Within GGA-PBEsol, CsRb3Se2 [P-4m2] is found to have a θD from elastic constants of 127.7 K.
Within GGA-PBEsol, tetragonal RhAu2Zn3 [P4/mmm] (in the unit cell of RhNi2Zn3) is found to have a density of electronic states g(E) within roughly 0.2 eV on either side of the Fermi level of 0.288 states/eV per atom, an isotropically averaged Drude plasma energy of 7.203 eV, a Drude plasma frequency for light polarized in the basal plane of 7.507 eV, a c-axis Drude plasma frequency of 6.553 eV, a ρ0λ averaged over transport directions of 9.093 10⁻¹⁶ Ω m² and a product of resistivity and electron mean free path in the ab plane of 8.669 10⁻¹⁶ Ω m².
cubic InSnBi [F-43m] was studied in MS-B86bl, where its volume per atom equals 33.4 Å3/atom.
Within PET-OMat-S (machine-learned potential), tetragonal MoRh3Zn2 [P4/mmm] is found to have a bulk modulus K of 194 GPa.
Within GGA-PBEsol, tetragonal CuNi4Al5 [P4/mmm] is found to have a volume per atom of 11.9 Å3/atom.
triclinic PdGe2TeS4Se [P1] was studied in rev-vdW-DF2 (remark: doubtful: it includes the strain energy of another functional's geometry), where its formation enthalpy equals -0.28 eV per atom.
HfTa2WC4 [Pmm2] was studied in r²SCAN, where its formation enthalpy equals -0.61 eV per atom.
Within MACE-MPA-0 (machine-learned potential), PbGe9 [I-4m2] is found to have a bulk modulus K of 61 GPa.